Computed values

Mg4Ca8Sr in C2/m, Hf(Ca) (14-fold site), 1 in 16; N12 (remark: doubtful: it includes the strain energy of another functional's geometry); substitution energy E_sub: 2.06 eV
CuNb2 in P4/nmm, (001) slab, 9.0 Å film; DFT (r2SCAN); calculated band gap: 0.00 eV
AlPt2Co3 in P4/mmm; MACE-MPA-0 (machine-learned potential); elastic stiffness coefficient c44: 131.8 GPa; VRH Poisson's ratio: 0.300; longitudinal wave speed cL in a polycrystal: 5.064 km/s; transverse acoustic velocity vT in polycrystalline form: 2.707 km/s; elastic-constant Debye temperature TD: 383.2 K
Sr5Cu2O8 in I4/mmm, neutral N interstitial, 45-atom cell, from the pure elements; hybrid DFT (HSE06) (remark: doubtful: it includes the strain energy of another functional's geometry); ΔEf: 2.22 eV
ordered Cd0.75Zn0.25S0.25Se0.75 in Amm2; hybrid DFT (HSE06); atomic volume: 26.6 A^3/atom
AlPd2Pt in I4/mcm; EAM (force field) (remark: doubtful); atomic volume: 14.9 A^3/atom
GeSi5C5Sn in P3, P(Si) (site 1 of 3), 1 in 15; DFT (LDA); calculated largest energy gap near the Fermi level: 1.690 eV; calculated occupied-unoccupied gap: 0.000 eV
ordered Cd0.5Zn0.5Se in R3m, (11-20) slab, 8.3 Å film; hybrid DFT (HSE06); E_vac − E_CBM: 3.83 eV
MnAsSe4 in C2/m, sheet, 1 layer; DFT (LDA); magnetization M: 0.38 Bohr magnetons per atom
BiAu5Mg in P4/mmm, Li(Au) (12-fold site), 1 in 20; DFT-PBEsol; substitution energy E_sub: -0.62 eV
AgCuCdSiTe4 in I-4, Pb substituting for Cu, 20% Pb; DFT (r2SCAN); lattice parameter along the a axis: 6.315 angstrom; lattice parameter c: 12.37 angstrom; average distance from the dopant site to its 4 nearest neighbors: 3.089 angstrom; atomic volume change ΔΩ/Ω0: 3.839 %
Al2Ti in I4_1/amd, Ge(Al) (next to 6 Al and 6 Ti), 1 in 16; r2SCAN+SOC (remark: doubtful: it includes the strain energy of another functional's geometry); substitution energy E_sub: 0.23 eV
scandium thiophosphate, 2D sheet; hybrid DFT (HSE06); lattice parameter along the a axis: 6.239 angstrom; b: 6.534 angstrom; vertical distance between the top and bottom atoms: 4.867 angstrom
ordered Ta0.5Nb0.5Mo in Cmm2; MACE-MPA-0 (machine-learned potential); B0: 260 GPa
CoFeCaC2 in I-4m2, Zr(Ca), 1 in 5; DFT (r2SCAN); substitution energy E_sub: 0.75 eV
PdSrSb, film, in (11-20) orientation,, about 9 Å thick (on the ordered crystal's own axes), with As for the outermost Sb; PBEsol+DMFT; largest screened d-shell local moment in the paramagnetic phase: 0.032 μ_B; largest unscreened (instantaneous) d-shell local moment: 0.614 μ_B; mass enhancement factor: 1.005
Sc2S2Te in Immm, (010) surface, 5.1 Å film; hybrid DFT (HSE06); calculated minimum direct band gap: 2.746 eV
Al4Pd2LaSi in P4/nmm, Sn(Si), 1 in 4; DFT-PBEsol; electronic density of states near the Fermi level (within about 0.4 eV): 0.364 states/eV per atom
Cd2Zn4Ba5 in Amm2; hybrid DFT (HSE06); calculated band gap: 0.00 eV
CuPd3, film, in (0001) orientation,, about 9 Å thick; AM05; calculated band gap: 0.00 eV
GaPdRuHf in I-4m2, V(Ga) (q = 0), 32-atom cell, from the pure elements; r2SCAN+SOC (remark: doubtful: it includes the strain energy of another functional's geometry); ΔEf: 2.81 eV
CdHgS2 in Pmc21, (010) surface, 14.3 Å film; DFT (r2SCAN); E_vac − E_CBM: 4.98 eV
Ag2Co4NbTi in P-4m2, V(Ti) (q = 0), 32-atom cell; DFT-PBEsol; electronic density of states near the Fermi level (within about 0.4 eV): 0.853 states/eV per atom; spin polarisation in the vicinity of the Fermi level: -55.78 %; total spin magnetic moment of the cell: 6.166 μ_B; largest local magnetic moment (spin contribution): 0.695 μ_B
ordered Sn0.25Ge0.75 in R-3, (11-20) slab, 5.2 Å film; hybrid DFT (HSE06); calculated band gap: 0.00 eV
Cs3FrH4O4 in P1; HSE12s (remark: doubtful: it includes the strain energy of another functional's geometry); mixing energy relative to FrHO and CsHO in the Cmc21 structure: 0.841 meV/atom
Fr2RbSb in P63/mmc, (0001) surface, 6.0 Å film; r2SCAN+D3(BJ); surface energy: 0.16 J m-2
LaRhNiSnSb in Cmme, Bi substituting for Sb, 1 in 6; rev-vdW-DF2; electronic density of states near the Fermi level (within about 0.4 eV): 0.590 states/eV per atom
Mg2C3 in P21/c; hybrid DFT (HSE06); lattice parameter along the a axis: 5.265 angstrom; b: 6.395 angstrom; lattice parameter c: 3.716 angstrom
CaEuGeAs2 in Cm; DFT-PBEsol; magnetization M: 1.38 Bohr magnetons per atom
Hf4RhCu in P4/mmm, (110) surface, 9.0 Å film; r2SCAN+SOC; calculated band gap: 0.00 eV
fluorite-type PtAl2 in Fm-3m; LAK; electronic density of states near the Fermi level (within about 0.4 eV): 0.378 states/eV per atom
KCN in Cc; DFT-PBEsol; lattice parameter along the a axis: 7.345 angstrom; b: 4.370 angstrom; lattice parameter c: 8.838 angstrom; density ρ: 1.607 g/cm³; average nearest-neighbor distance: 1.723 angstrom; β (conventional cell): 108.4 degrees; vs experimental value: KCN (cubic, Fm-3m): density = 1.52 g/cm³ (298 K)